Q: What does HSE06 hybrid DFT give for AlN8Sc6Y (space group Cmmm)?
A: The density is 4.553 g/cm³, the mean distance to the nearest neighbour is 2.192 Å, the lattice constant a is 6.327 Å, the lattice constant b is 9.047 Å, the lattice constant c is 6.341 Å and the mean distance from the Al site to its 6 nearest neighbours is 2.167 Å.

Task: estimate the r2SCAN meta-GGA result for Ga2SeSTe (space group Cc).
Answer: density 4.554 g/cm³, mean distance to the nearest neighbour 2.387 Å, lattice constant a 10.26 Å, lattice constant b 10.21 Å, lattice constant c 7.216 Å and β of the conventional cell 133.2 °

Q: What does HSE06 hybrid DFT give for BiINa2O6 (space group Fm-3m)?
A: The density is 5.629 g/cm³, the mean distance to the nearest neighbour is 2.116 Å, the lattice constant a is 8.262 Å and the mean distance from the Na site to its 12 nearest neighbours is 2.928 Å.

Q: What does r2SCAN meta-GGA give for Ga5In2Sb7 (space group R3m)?
A: The density is 5.537 g/cm³, the mean distance to the nearest neighbour is 2.677 Å, the lattice constant a is 4.422 Å, the lattice constant c is 76.01 Å and the mean distance from the Sb site to its 4 nearest neighbours is 2.711 Å.

Q: What does r2SCAN meta-GGA give for Ag2PdY3 (space group P4/mmm)?
A: The density is 7.088 g/cm³, the mean distance to the nearest neighbour is 3.084 Å, the lattice constant a is 3.565 Å, the lattice constant c is 10.86 Å and the mean distance from the Y site to its first shell of neighbours is 3.258 Å.

Task: estimate the r2SCAN meta-GGA result for IrMoPtW (space group Pmmm).
Answer: density 18.41 g/cm³, mean distance to the nearest neighbour 2.734 Å, lattice constant a 3.859 Å, lattice constant b 3.874 Å, lattice constant c 4.025 Å and mean distance from the Ir site to its 12 nearest neighbours 2.772 Å

Task: estimate the r2SCAN meta-GGA result for AuInO2 (space group P6_3/mmc).
Answer: density 9.676 g/cm³, mean distance to the nearest neighbour 2.083 Å, lattice constant a 3.319 Å, lattice constant c 12.37 Å and mean distance from the Au site to its 2 nearest neighbours 2.050 Å

Task: estimate the r2SCAN meta-GGA result for PSrZn2 (space group I-4m2).
Answer: density 4.753 g/cm³, mean distance to the nearest neighbour 2.617 Å, lattice constant a 4.245 Å, lattice constant c 9.672 Å and mean distance from the Zn site to its 2 nearest neighbours 2.418 Å

Task: estimate the DFT (PBEsol) result for CuHg2InTe4 (space group Cm).
Answer: density 7.096 g/cm³, mean distance to the nearest neighbour 2.681 Å, lattice constant a 16.63 Å, lattice constant b 4.476 Å, lattice constant c 7.740 Å and β of the conventional cell 117.7 °

Q: What does r2SCAN meta-GGA give for PdMnO2 (space group R-3m)?
A: The density is 6.953 g/cm³, the mean distance to the nearest neighbour is 1.994 Å, the lattice constant a is 2.971 Å, the lattice constant c is 18.12 Å and the mean distance from the Mn site to its 6 nearest neighbours is 1.986 Å.

Task: estimate the r2SCAN meta-GGA result for AuLa2Rh (space group Amm2).
Answer: density 9.319 g/cm³, mean distance to the nearest neighbour 2.845 Å, lattice constant a 4.614 Å, lattice constant b 4.132 Å, lattice constant c 10.80 Å and mean distance from the Rh site to its 9 nearest neighbours 3.124 Å

Task: estimate the r2SCAN meta-GGA result for FeCo3B2 (space group Fmm2).
Answer: density 8.054 g/cm³, mean distance to the nearest neighbour 2.115 Å, lattice constant a 4.140 Å, lattice constant b 7.199 Å, lattice constant c 7.036 Å and mean distance from Fe to its 15 nearest neighbours 2.468 Å

Task: estimate the HSE06 hybrid DFT result for HgLiRbSe2 (space group I-4m2).
Answer: density 5.455 g/cm³, mean distance to the nearest neighbour 2.888 Å, lattice constant a 4.355 Å, lattice constant c 14.47 Å and mean distance from the Hg site to its 4 nearest neighbours 2.685 Å

Q: What does HSE06 hybrid DFT give for calcium bromide (space group Fm-3m)?
A: The density is 3.639 g/cm³, the mean distance to the nearest neighbour is 3.094 Å, the lattice constant a is 7.146 Å and the mean distance from the Ca site to its 8 nearest neighbours is 3.094 Å.
As measured, CaBr2 (Pnnm) has a density of 3.353 g/cm³ (given as specific gravity).

Task: estimate the r2SCAN meta-GGA result for Cd5Mg (space group P-62m).
Answer: density 7.593 g/cm³, mean distance to the nearest neighbour 3.006 Å, lattice constant a 5.211 Å, lattice constant c 5.452 Å and mean distance from the Cd site to its 12 nearest neighbours 3.121 Å

Q: What does r2SCAN meta-GGA give for AgAl7 (space group Cmmm)?
A: The density is 3.803 g/cm³, the mean distance to the nearest neighbour is 2.796 Å, the lattice constant a is 5.617 Å, the lattice constant b is 8.194 Å, the lattice constant c is 5.630 Å and the mean distance from the Ag site to its 12 nearest neighbours is 2.845 Å.

Q: What does r2SCAN meta-GGA give for Bi2InO8Tl (space group C2/m)?
A: The density is 7.539 g/cm³, the mean distance to the nearest neighbour is 2.024 Å, the lattice constant a is 9.108 Å, the lattice constant b is 6.002 Å, the lattice constant c is 6.974 Å and the β of the conventional cell is 91.45 °.

Task: estimate the r2SCAN+rVV10 result for Mo3S2Se3Te (space group Cm).
Answer: density 6.375 g/cm³, mean distance to the nearest neighbour 2.476 Å, lattice constant a 13.30 Å, lattice constant b 3.303 Å, lattice constant c 10.36 Å and β of the conventional cell 124.9 °

Task: estimate the r2SCAN+rVV10 result for strontium iodide (space group R-3m).
Answer: density 4.135 g/cm³, mean distance to the nearest neighbour 3.289 Å, lattice constant a 4.772 Å, lattice constant c 20.86 Å and mean distance from the Sr site to its 6 nearest neighbours 3.289 Å
As measured, SrI2 (Pbca) has a density of 4.55 g/cm³.

Task: estimate the r2SCAN meta-GGA result for Hg2Te3Zn (space group I-4m2).
Answer: density 7.114 g/cm³, mean distance to the nearest neighbour 2.754 Å, lattice constant a 4.526 Å, lattice constant c 19.35 Å and mean distance from the Zn site to its 4 nearest neighbours 2.679 Å

Task: estimate the r2SCAN meta-GGA result for MgCdHgSe3 (space group Cm).
Answer: density 5.638 g/cm³, mean distance to the nearest neighbour 2.603 Å, lattice constant a 14.26 Å, lattice constant b 4.320 Å, lattice constant c 6.066 Å and β of the conventional cell 115.2 °

Q: What does r2SCAN meta-GGA give for AgCRuSc2 (space group P4/mmm)?
A: The density is 6.360 g/cm³, the mean distance to the nearest neighbour is 2.289 Å, the lattice constant a is 4.582 Å, the lattice constant c is 3.865 Å and the mean distance from the Sc site to its 2 nearest neighbours is 2.291 Å.

Task: estimate the DFT (PBEsol) result for MgLa2TlN (space group P4/mmm).
Answer: density 7.448 g/cm³, mean distance to the nearest neighbour 2.593 Å, lattice constant a 5.086 Å, lattice constant c 4.487 Å and mean distance from the Tl site to its 12 nearest neighbours 3.459 Å

Task: estimate the r2SCAN meta-GGA result for ordered PbGe0.5Si3.5 (space group Imm2).
Answer: density 4.782 g/cm³, mean distance to the nearest neighbour 2.443 Å, lattice constant a 4.034 Å, lattice constant b 4.048 Å, lattice constant c 29.07 Å and mean distance from the Pb site to its 4 nearest neighbours 2.627 Å